DFT results

compound; symmetry; case; functional; remark; result
amorphous InGaZnO4 quenched at 3 K/ps; -; hydroxyl's O at interstitial H (charge +1); r2SCAN with half a core hole; "such values missed their lab check; a learned potential made the glass; some sites include a lasting rearrangement of the glass"; "O K-edge absorption centroid (528–548 eV, 1 eV broadening, calibrated to the measured ZnO peak, maximum over 33 sites) 540.78 eV; 1-standard-deviation spread in the center of gravity of the O K-edge absorption spectrum over 33 sites 0.29 eV; spectral center of mass of the oxygen K-edge XAS within 528–548 eV, after 1 eV broadening and alignment to the measured ZnO peak, mean over the 3 oxygen sites 2-fold coordinated by indium 539.93 eV; site-averaged O K-edge NEXAFS centroid for the 5 atoms with a first coordination shell of 2 In and 1 Zn (528–548 eV window, 1 eV broadening, calibrated to the experimental peak position of ZnO) 539.82 eV; site-averaged O K-edge NEXAFS centroid for the 4 atoms with a first coordination shell of 1 In and 1 Ga (528–548 eV window, 1 eV broadening, calibrated to the experimental peak position of ZnO) 540.34 eV; normalized first moment of the O K-edge absorption spectrum over 528–548 eV (1 eV broadening, calibrated to the measured ZnO peak, 3-site average for O bound to 1 In, 1 Ga and 1 Zn) 540.01 eV"
Al–N bond cleavage in Al(OH)2(H2O)-NHAl(OH)2(H2O) (AlN cluster model) by HF2⁻ and NH4⁺ in aqueous solution; -; 3 additional explicit water molecules, 1 M preassociated etchant, incoming ligand binds to the metal first; ωB97M-V/SMD//B3LYP-D4; "this method missed its lab check; includes the metal's uptake of water; the metal may hold too few waters; forms with a further bridge, which can be much lower, were left out"; Gibbs free energy change from the separated reactants to the product complex at 25 °C -121.2 kJ mol⁻¹
rutile GeO2; -; Cu-on-Ge substitution (Cu_Ge), charge +1, spin 2, about C2v symmetry, nucleus: O with 2 Ge at 1.86 Å and 1 Cu at 1.94 Å, 1.94 Å from the atom with the most spin, mean of 2 alike; PBEsol on HSE06 geometries; not a gapped ground state in this method; "a_iso(¹⁷O) -20.7 MHz; ¹⁷O anisotropic HFCC A_aniso (A∥ = A_iso + 2A_aniso) -4.78 MHz; CQ(¹⁷O) 7.79 MHz; Voronoi atomic spin population ρ 0.161 electrons"
splitting of Zn(OH)(H2O)2-OGa(OH)2(H2O) at the Zn-O linkage by aqueous HF etchant (cluster model for IGZO, ITO and other In, Ga, Zn or Sn oxides); -; 3 extra explicit H2O, [etchant] = 1 M, incoming ligand coordinates to the metal first; r2SCAN-D4/SMD//B3LYP-D4; "this method missed its lab check; includes the metal's uptake of water; the metal may hold too few waters; forms with a further bridge, which can be much lower, were left out"; "Gibbs energy change ΔG for forming the prereaction complex from the separated reactants at 25 °C -46.4 kJ mol⁻¹; G(TS1) − G(separated reactants) for Zn–F formation at 25 °C -24.8 kJ mol⁻¹; relative free energy of the pre-cleavage intermediate carrying a new non-aqua ligand on the metal (25 °C, sum of isolated reactants set to zero) -42.0 kJ mol⁻¹; Gibbs energy at 25 °C of the second transition state, where the zinc–oxygen bond breaks, referenced to infinitely separated reactants -14.8 kJ mol⁻¹"
regular Al-O bond near the interface of amorphous Al2O3 on SnO(001); -; 0.4 Å into the amorphous Al2O3 from interface 1, total charge 0, reaction: Al-O + HF → Al-F + H-O; r2SCAN+rVV10; "one path at one site in one model; the bonds that change differ from those named; an end point may not be fully relaxed; may include a change elsewhere in the stack; more than one step, with one saddle converged; the path dips below its start; HSE06 and r2SCAN have different tops; not checked against measurements"; forward barrier height 0.58 eV
β-phase Si3N4 (0001) surface functionalized with chlorine at 6.0 atoms/nm² and NH at 6.0 groups/nm²; -; etch step (*N)2(*NH)SiCl + HCl(g) + H2O(g) → (*N)(*NH)SiCl2 + *NH + H2O(g) (HCl breaking the Si-N back bond (to *N), with H2O as the proton's relay), periodic slab with a lateral area of 1.50 nm²; RPBE//r2SCAN+rVV10; not checked against measurements; "pre-reaction coadsorption energy of the two molecules (negative values indicate binding) -0.12 eV; ΔE on going from isolated reactants to isolated products at the preferred site among those tested 1.39 eV"
zinc blende AlN with Zn on 4.17% of the cation sites and Ge on 4.17% of the cation sites; -; stress-free, one quasi-random Al44Zn2Ge2N48 cell; r2SCAN+rVV10; not checked against measurements; cell length a 4.376 Å
reaction Sc(cyclo[CCHCHCHCH])(Me-amd)(Cp)* → Sc(Me-amd)(Cp)* + cyclo[CCHCHCHCH]* on Sc/Si-terminated ScSi(010) (axes c < a < b); -; Me-amd: N,N'-dimethylacetamidinate; r2SCAN+rVV10//rev-vdW-DF2; "this method puts whole depositions too far uphill; an adsorbate's ring lies on the surface, and has nearly left its metal"; reaction energy E_rxn, non-interacting separate adsorbates 0.05 eV
surface reaction AlCl3(ads) → AlCl2(ads) + Cl(ads) on Al3Sc(111) (Al/Sc termination, Al precoverage 16.4 nm⁻²); -; simulation cell of 1.16 nm² in the surface plane; harmonic transition-state theory on rev-vdW-DF2; "this method missed its lab check on clean surfaces' barriers; the surface itself rearranges; may be too fast, as any rise to the separated fragments isn't counted; further bonds break past the saddle"; log10 of the reactive sticking probability at 300 °C 0.0
solid La(thd)3(bipy); -; hypothetical molecular crystal built by substitution into the Dy analogue's structure, P-1, 2 f.u. per primitive cell; rev-vdW-DF2; -; "mass density 1.299 g/cm^3; frequency of the lowest optical mode at the Γ point 27 cm⁻¹"
GaAs (gallium arsenide); -; S–vacancy defect pair (S_As–V_As), μ_tot(q = 0) = 0 μB, μ_tot(q = -1) = 1 μB; HISS; "the same atoms are lower as another defect; it has rearranged away from the named sites; one vibration describes it poorly; such barriers missed their lab check, and real ones can be far lower"; "Eb,n (classical, CC diagram, q = 0 before capture) 0.05 eV; Marcus barrier for conduction-band electron capture by the 0 charge state 0.00 eV"
H-terminated 4H-SiC(0001) (one H per top Si) with 1.0 H per nm² replaced by I; -; reaction H(surface) + HI(g) → I(surface) + H2(g), lateral cell area of 0.98 nm²; rev-vdW-DF2//r2SCAN+rVV10; "r2SCAN+rVV10 missed its lab check on metals; on the hexagonally stacked one of this polytype's two terraces"; mean ΔE_rxn from zero up to this coverage -0.81 eV
loss of one Cl atom from adsorbed ZnCl2 to the Ru(0001) surface, leaving ZnCl* and Cl*, at a zinc precoverage of 15.7 atoms per nm²; -; simulation cell of 1.02 nm² in the surface plane; harmonic transition-state theory on rev-vdW-DF2; this method missed its lab check on clean surfaces' barriers; "log10 of the rate constant of the forward reaction in s⁻¹ at 200 °C 12.0; log10 of the rate constant of the forward reaction in s⁻¹ at 300 °C 12.1; log10 of the rate constant of the forward reaction in s⁻¹ at 400 °C 12.1; 300 °C reverse rate constant per site at unit coverages, log10(k/s⁻¹) 10.8; log10 of the reactive sticking probability at 300 °C 0.0"
amorphous indium tungsten zinc oxide (In:W:Zn = 3:1:2 in atomic ratio) with interstitial hydrogen; -; realization no. 4 of the 155-atom cell, electron chemical potential at the CBM, atomic reference ½H2; HSE06 (relaxed in HSE06); "a learned potential made the glass; not checked against measurements; includes a lasting rearrangement of the glass"; ΔEf of OH adjacent to two trapped electrons at its lowest-energy site (q = -1) -0.85 eV
HfZrO4 (hafnium zirconium oxide); Pc; C–La defect pair (C_O–La_Zr), polar orthorhombic phase, Hf and Zr in alternate (001) planes, charge 0, spin 1/2, on the O site with 1 Hf and 2 Zr at a mean 2.11 Å, about C1 symmetry, nucleus: Hf with 6 O at 1.99 to 2.28 Å and 1 C at 2.16 Å, 2.16 Å from the atom with the most spin; r2SCAN on HSE06 geometries; the isotropic part lacks core polarization; "isotropic component of the ¹⁷⁷Hf hyperfine tensor -16.9 MHz; ¹⁷⁷Hf anisotropic hyperfine parameter b (A∥ = a + 2b) 0.54 MHz"
single Cr atom adsorbed at the B step edge (triangular microfacet) of Pd(111); -; -; PBEsol; "the same calculation in r2SCAN+rVV10 missed its lab check on metal adatoms; the adatom is metastable, as it's lower once it enters or rearranges the surface; the program warned about an electronic state"; E_ads(step foot) relative to the gas-phase atom (negative = exothermic) -4.284 eV
bare (-111) surface of monoclinic HfO2; -; reaction ZnEt2 → ZnEt* + Et* (dissociative adsorption), periodic cell with a 1.31 nm² cross section; r2SCAN+rVV10; "this method missed its lab check on barriers; a higher saddle may lie on the way; a lower path may exist"; "activation energy from the adsorbed state 0.72 eV; TS energy relative to isolated reactants -0.95 eV; activation barrier for the reverse reaction 0.11 eV; effective barrier (largest climb from any state to a later one along the reaction path) 0.72 eV"
Si; Fd-3m; ordered alloy with Ti on 1 of 16 Si sites, neutral Si15Ti cell of symmetry F-43m, in shear on (111) along [11-2], other stresses relaxed; PBEsol; "not checked against measurements; the structure may change to another form before the highest stress; the unstrained cell is only metastable, so the peak may mark the guest's rearrangement and not the crystal's failure; earlier instabilities weren't tested"; "critical engineering shear strain at the stress peak 26.2 %; relative change in ideal shear strength τ_max vs. the pure host -35.6 %"
B3 AlP; -; Rh-on-Al substitution (Rh_Al); DD-RSH-CAM; -; "ZPL position for electron capture by a center of charge +1 1.67 eV; Franck-Condon shift dFC for capture of an electron by a center of charge +1 0.32 eV; avg. phonon energy (e⁻ capture at q = +1) 34 meV; lower bound to the Huang-Rhys S factor for electron capture at a centre in charge state +1 9.3; classical electron capture barrier for charge state +1 1.43 eV; free-to-bound emission peak (radiative electron capture, initial q = +1) 1.35 eV"
amorphous In-Ga-Zn oxide (In:Ga:Zn = 2:1:1); -; "O atom (bonded to 2 In, 1 Ga and 1 Zn; 3.48 Å from the defect) at an O vacancy with one H 2.6 Å away (charge -1; as H on metal; the missing O was bonded to 3 In; the metals nearest to the vacant site are In at 1.7 Å, In at 1.8 Å, In at 2.3 Å, In at 3.1 Å and Ga at 3.4 Å)"; LAK on r2SCAN geometries; "such values missed their lab check; a learned potential made the glass; it may ionize in a larger cell; metals trap two of the electrons, and in HSE06 such forms are almost never as stable as charge +1"; C_Q(¹⁷O) -2.53 MHz
a-In–Ga–Zn–O with cation ratio In:Ga:Zn = 1:4:1; -; "interstitial H (charge 0; as H on metal; nearest metals Zn at 1.7 Å, Ga at 2.1 Å, Ga at 2.6 Å, Ga at 2.7 Å and Ga at 3.1 Å)"; HSE06; "not checked against measurements; a learned potential made the glass"; E(q) − ½[E(q−1) + E(q+1)], positive when this form is never stable, hydride only at -1 2.33 eV
rhombohedral perovskite LaAlO3; -; Si–vacancy defect pair (Si_Al–V_Al), charge state -2; r²SCAN; -; "QTAIM charge of a single O atom 3.7 Å away from the defect centre -1.57 e; QTAIM charge of a single O atom 4.0 Å away from the defect centre -1.45 e; mean Bader charge on 2 Al atoms at 4.3 Å from the defect centre 2.51 e; mean Bader charge on 3 La atoms at 4.5 Å from the defect centre 2.14 e; QTAIM charge of a single Al atom 5.8 Å away from the defect centre 2.51 e"
CHCHCCH* + O* → CHCCHC* + OH* on Ir(100); -; -; rev-vdW-DF2; not checked against measurements; reaction energy E_rxn, non-interacting separate adsorbates 0.15 eV
amorphous form of Ga2O3; -; "Ga atom (bonded to 4 O; 3.53 Å from the defect) (the higher in coupling of 2 such) at an O vacancy (charge +2; the missing O was bonded to 4 Ga; nearest metals Ga at 2.1 Å, Ga at 2.1 Å, Ga at 2.3 Å, Ga at 2.4 Å and Ga at 3.1 Å)"; HSE06 on r2SCAN geometries; "such values missed their lab check; a learned potential made the glass"; ⁷¹Ga C_Q 16.9 MHz